Computed values

| formula | space group | theory | remark | result |
|---|---|---|---|---|
| ordered YSBr0.5I0.5 | No. 25 | HSE06+D3(BJ) | doubtful | hole effective mass (harmonic mean over directions) 0.565 mₑ |
| Sn2TiS2Se4 | No. 156 | r²SCAN+D3(BJ) | - | hole effective mass (harmonic mean over directions) 0.903 mₑ |
| MgNb2O6 | No. 12 | PBEsol | doubtful | hole effective mass (harmonic mean over directions) 2.565 mₑ |
| Cs2HgIBr3 | Immm | r2SCAN | - | hole effective mass (harmonic mean over directions) 0.471 mₑ |
| BeHg3S4 | No. 215 | PBEsol | - | hole effective mass (harmonic mean over directions) 0.865 mₑ; modulus of rigidity (Hill average) 22.90 GPa; VRH-averaged elastic modulus E 61.75 GPa; second-order elastic constant C11 86.17 GPa; second-order elastic constant C12 58.66 GPa |
| Cs2Na2HgAs2 | R-3m | PBEsol | - | hole effective mass (harmonic mean over directions) 1.421 mₑ; modulus of rigidity (Hill average) 4.42 GPa; VRH-averaged elastic modulus E 12.05 GPa; second-order elastic constant C11 23.54 GPa; second-order elastic constant C12 8.83 GPa |
| Na4SrAs2 | No. 166 | r2SCAN | - | hole effective mass (harmonic mean over directions) 0.623 mₑ |
| MgZrIrGa | No. 216 | SG4 | - | hole effective mass (harmonic mean over directions) 0.542 mₑ; modulus of rigidity (Hill average) 55.03 GPa; VRH-averaged elastic modulus E 147.3 GPa; second-order elastic constant C11 180.3 GPa; second-order elastic constant C12 138.2 GPa |